ZnPt2Fe (space group P4/mmm), (110) slab, slab thickness = 9.8 Å by PBEsol → surface formation energy 2.2 J m⁻²
GaPdNb (space group I4mm) by PET-MAD-S 1.6 (machine-learned potential) → lowest optical phonon frequency at Γ (imaginary shown as negative) 118.8 cm-1
Y3RhPd2Sn3 (space group P-62m) by mBEEF (remark: doubtful: it includes the strain energy of another functional's geometry) → E_f -1.1 eV atom⁻¹
InNb4C2P (space group P-6m2), (11-20) slab, slab thickness = 6.4 Å by r²SCAN → DOS within ~0.2 eV of EF 0.588 states/eV per atom
WV2TaTe8 (space group Imm2) by rVV10 → cell volume per atom 27 A^3/atom
Cu6TiGeSe8 (space group I-4m2), P_{Se} center (next to 3 Cu and 1 Ti), sublattice concentration 1/16 by r²SCAN → DOS within ~0.4 eV of EF 0.558 states/eV per atom
La3RhAl3Ge2 (space group P31m), neutral N interstitial, 27-atom cell by r²SCAN → DOS within ~0.4 eV of EF 0.406 states/eV per atom
Mn8P2Sb5As (space group Cm) by r²SCAN (remark: doubtful: it relaxed to a cell whose proportions differ from the given one's by over 8%) → E_f -0.3 eV atom⁻¹
La2GeI2 (space group P-3m1), free-standing 2D crystal, 3L by HISS → electron effective mass 0.28 mₑ
Heusler SnCo2Mn, As_{Mn} center, sublattice concentration 1/8 by PBEsol → energy of substitution 0.8 eV
CoMnS2 (space group P-4m2), free-standing 2D crystal, 3L by r2SCAN+D3(BJ) → mean nearest-neighbour distance 2.161 angstrom, vertical distance between the top and bottom atoms 12.53 angstrom, avg. interlayer spacing 5.039 angstrom
TlRb2Br3 (space group Immm), (001) slab, slab thickness = 7.2 Å by PBEsol → valence band maximum below the vacuum level 4.6 eV
Sr2ScNbO6 (space group C2/m), neutral Sr vacancy, 30-atom cell, from the pure elements by r2SCAN+rVV10 (remark: doubtful: it includes the strain energy of another functional's geometry) → E_form 10.0 eV
Ga4Pd4Y3 (space group C2/m), neutral V_{Pd} center (6-fold site), 33-atom supercell by r²SCAN (remark: doubtful: the average over energy may be far from the value at the Fermi level itself, and can even change the other way) → DOS within ~0.4 eV of EF 0.533 states/eV per atom
Si2CGe (space group Cm), neutral Si vacancy (site 8 of 8), 48-atom cell by PBEsol → DOS within ~0.4 eV of EF 0.202 states/eV per atom
NaK2Cs3As2 (space group C2/m) by SevenNet-l3i5 (machine-learned potential) → Debye temperature ΘD from the average sound velocity 123.1 K
In2Al3P2Sb3 (space group Cm) by HSE06 → computed width of the largest electronic gap close to EF 0.426 eV, computed energy separation between the highest filled and lowest empty states 0.426 eV
TaTe4 (space group C2/c), Mg_{Ta} center, sublattice concentration 1/6 by PBEsol (remark: doubtful) → energy of substitution 0.5 eV
Ga4Zn7Ag (space group P-3m1) by HSE06 → DOS within ~0.4 eV of EF 0.272 states/eV per atom
TaNbW4 (space group P-1) by PBEsol → DOS within ~0.4 eV of EF 0.453 states/eV per atom, GH 125.7 GPa, modulus of elasticity (Hill average) 327.8 GPa, maximum zone-centre phonon frequency ω_max of the modelled cell 257.5 cm-1, TaW2–NbW2 mixing energy (Cmcm endmembers as reference) 0.409 meV atom⁻¹, νH 0.304
Bi2CaO4 (space group C2/m), (001) slab, slab thickness = 18.3 Å by OFR2 → valence band maximum below the vacuum level 5.5 eV
GaMnLa3S7 (space group P63), neutral O_{i} center, 24-atom supercell by LDA (remark: not the ground state) → computed width of the largest electronic gap close to EF 0.532 eV, computed energy separation between the highest filled and lowest empty states 0.532 eV
Pt3TaS4Se4 (space group P3m1), Br_{S} center (site 4 of 4), sublattice concentration 1/12 by PET-OMAD-S (machine-learned potential) (remark: doubtful: it includes the strain energy of another functional's geometry) → energy of substitution -0.1 eV
Cu2PtCo (space group P4mm) by LDA → computed E_gap 0.0 eV